1. pre-reactive complex for gas-phase ligand exchange between Ta(CH3)3Cl2 and Ga(CH3)3 to form Ta(CH3)4Cl and Ga(CH3)2Cl, singlet: ωB97M-V//ωB97X-D3(BJ) (remark: not checked against measurements) enthalpy relative to the separated reactants at 298 K 11.6 kJ/mol
2. wurtzite GaN (space group P63mc), F-Ca pair (F_i–Ca_Ga), charge -1, C1 symmetry, atom: the defect's F, with 3 Ga, 1 Ca and 4 N as neighbours: DFT (r2SCAN) highest single-atom vibrational wavenumber with all other atoms frozen 453 cm^-1, Einstein wavenumber along the intermediate principal axis (all other atoms fixed) 434 cm^-1, lowest vibrational wavenumber from the single-atom partial Hessian (all other atoms frozen) 363 cm^-1
3. reaction Ti(CH3CH(CH2)CH3)CpCl2* → TiCpCl2* + CH3CH(CH2)CH3* on Al-terminated γ-TiAl(110): harmonic transition-state theory on RPBE//rev-vdW-DF2 (remark: may include the slab's own magnetism; a lower path, on which other bonds change too, may exist) log10 of the site-normalized backward rate constant in s⁻¹ at unit coverages, 300 °C -1.6
4. O vacancy near the interface of orthorhombic HfO2(100) on amorphous SiO2, 3.0 Å into the orthorhombic HfO2 from interface 1, at a site bonded to 4 Hf: TASK (remark: one site in one model; a metastable level in HSE06; the same calculation in HSE06 missed its lab check) Et − EV (0/-1, o-HfO2) 5.08 eV, Et − EV (-1/-2, o-HfO2) 4.88 eV
5. gas-phase dissociation Ti(SiH3)(NMe2)3 → Ti(NMe2)3 + SiH3: B2GP-PLYP-D3(BJ)//ωB97X-D3(BJ) (remark: not checked against measurements) D_0 2.71 eV
6. HF-induced splitting of ScF2(H2O)-OSc(OH)2(H2O) (Sc2O3 model cluster) at its Sc–O bond under aqueous conditions, 3 further explicit waters, etchant at 1 mol/L, a path on which the metal first binds the new group: LC-ωPBE-D3(BJ)/SMD//B3LYP-D4 (remark: this method missed its lab check; includes the metal's uptake of water; the metal may hold too few waters; forms with a further bridge, which can be much lower, were left out) ΔG of the reactant complex vs. separated reactants (25 °C) -89.3 kJ/mol, ΔG‡(TS1) vs. separated reactants (Sc–F formation, 25 °C) -69.5 kJ/mol, free energy of the second transition state (Sc–O bond breaking) relative to the isolated reactants at 25 °C -80.3 kJ/mol, G(product complex) − G(separated reactants) at 25 °C -97.7 kJ/mol
7. titanium silicate model compound Si(OH)3-OTi(OH)3 undergoing Si–O rupture through acidic hydrolysis with H3O⁺ in aqueous medium, 3 further explicit waters, etchant at 1 mol/L, an alternative to the lowest path found, associative path: LC-ωPBE-D3(BJ)/SMD//B3LYP-D4 (remark: this method missed its lab check; the metal has fewer neighbors than in many solids, so may react far more easily than its film; the metal may hold too few waters; forms with a further bridge, which can be much lower, were left out) effective activation Gibbs energy at 25 °C (maximum rise above the lowest preceding minimum, reactants included) 57.4 kJ/mol
8. N diffusion along the Σ5 (210)[001] symmetric tilt grain boundary in fcc Ag: DFT-PBEsol (remark: the same calculation in r2SCAN missed its lab check) Arrhenius activation energy for diffusion along [001], including any point-defect formation term 0.27 eV, Arrhenius activation energy for diffusion along [1-20], including any point-defect formation term 0.42 eV, minimum activation energy over directions, referenced to bulk diffusion -0.39 eV, Qgb,min − Q_bulk + E_seg -0.94 eV
9. ScAl7N8 (space group Cm), Mn replacing Al, an ordered alloy, on the 2a site with 4 N neighbours at a mean 1.91 Å: hybrid DFT (HSE06) (remark: this method missed its lab check) highest thermodynamically stable charge state 2 e, lowest stable defect charge state -1 e
10. Ta2N (space group P-31m), carbon trapped by the tantalum vacancy, C next to 5 Ta, host N displaced off the lattice sites, including the vacancy's formation, C taken from CH4 with release of H2, removed Ta referred to the pure element: RPBE on rescaled r2SCAN geometries (remark: not checked against measurements) E_sol (no ZPE) 3.23 eV, energy of solution corrected for zero-point vibrations using r2SCAN frequencies 2.70 eV
11. a Si vacancy near the interface of pseudomorphic Ge on Si(001), 4.8 Å into the Si from interface 1, at a site bonded to 4 Si: hybrid DFT (HSE06) (remark: one site in one model; one charge is only metastable; this method missed its lab check) charge transition level above the Ge VBM for 0 → -1, at the fixed geometry of the initial charge state 0.01 eV, E_rel (q: 0 → -1, after the vertical transition) 0.21 eV, charge transition level above the Ge VBM for -1 → 0, at the fixed geometry of the initial charge state -0.36 eV, E_rel (q: -1 → 0, after the vertical transition) 0.16 eV, configuration-coordinate difference ΔQ between the 0 and -1 charge states 3.8 amu^½ Å
12. (10-10) α-quartz SiO2 bearing 7.6 vicinal OH groups per nm², etch step (*O)2SiF2 + HF(g) + NH3(g) → (*O)SiF3 + *OH + NH3(g) (HF breaking the Si-O back bond, with NH3 as the proton's relay; once the site has reacted with 1 HF), 1.31 nm² cell: HSE06-D3(BJ)//r2SCAN+rVV10 (remark: r2SCAN+rVV10 missed its lab check on barriers; a lower path may exist) E(TS) − E(separated reactants) -0.47 eV, energy barrier for the reverse reaction, starting from an intermediate 0.10 eV